{"formula": "monoclinic CsAgAsCl6", "sg": "C2", "xc": "HSE03", "mean atomic volume [Å^3/atom]": 34.8}
{"formula": "tetragonal yttrium indium arsenide YIn4As5", "sg": "I-4m2", "xc": "r2SCAN+D3(BJ)-ATM", "ΔHf [eV/atom]": -0.52}
{"formula": "orthorhombic Sc3Hf2AlRh6 intermetallic", "sg": "Immm", "case": "-3.6% biaxial strain in the (010) plane, other dimensions held", "xc": "MACE-MPA-0 (machine-learned potential)", "remark": "without LO-TO splitting", "highest-frequency Γ mode without LO–TO splitting [cm-1]": 320}
{"formula": "tetragonal calcium lead sulfide Ca3PbS4", "sg": "P4/mmm", "xc": "PBEsol", "calculated E_gap [eV]": 1.03}
{"formula": "monoclinic cesium lead bromide Cs2PbBr4", "sg": "C2/m", "xc": "PET-OMat-S (machine-learned potential)", "lowest zone-center optical phonon frequency (negative if imaginary) [cm-1]": 31.56}
{"formula": "CdZn3Se3Te", "sg": "Pmm2", "xc": "revTPSS", "hole effective mass mh* harmonically averaged over directions [m_e]": 0.224}
{"formula": "orthorhombic Sr2MgAu intermetallic", "sg": "Amm2", "xc": "PET-OMat-S (machine-learned potential)", "ΔHf [eV/atom]": -0.42}
{"formula": "tetragonal RbMgH2F", "sg": "P4/mmm", "xc": "r2SCAN", "mean atomic volume [Å^3/atom]": 13.6}
{"formula": "orthorhombic Ta2Nb2AsBi3", "sg": "Pmm2", "xc": "PBEsol", "bulk modulus B [GPa]": 134}
{"formula": "Ti2Ag5Au", "sg": "Cmmm", "xc": "r2SCAN", "mean atomic volume [Å^3/atom]": 17.0}
{"formula": "monoclinic Ca2Cu2Ge2C", "sg": "C2/m", "xc": "HSE12s", "calculated E_gap [eV]": 0.00}
{"formula": "rhombohedral Sn2SeS3", "sg": "R-3m", "case": "+1.2% biaxial strain in the (0001) plane", "xc": "r2SCAN", "relative change in the (0001) interplanar spacing [%]": -0.526}